1. P-4m2 Si3Ge with 2.5×10²⁰ C atoms/cm³ occupying 0.694% of the Si positions, ordered alloy, periodic array of neutral dopants, site beside 4 Si, at the undoped r2SCAN lattice, site symmetry -42m: r²SCAN (remark: not checked against measurements; another form is close in energy, and other methods may prefer it) dopant lattice expansion coefficient β = (Δa/a)/N -8.39 Å^3, theoretical band gap change due to dopant-induced lattice strain alone -0.014 eV
2. In2O3 (space group Ia-3) with 6.25% of the In atoms replaced by Lu (1.9×10²¹ cm⁻³), periodic array of neutral dopants, site beside 6 O, at the undoped r2SCAN lattice, site symmetry 2: r²SCAN (remark: not checked against measurements; another form is close in energy, and other methods may prefer it) dopant lattice expansion coefficient β = (Δa/a)/N 0.43 Å^3, theoretical band gap change due to dopant-induced lattice strain alone -0.014 eV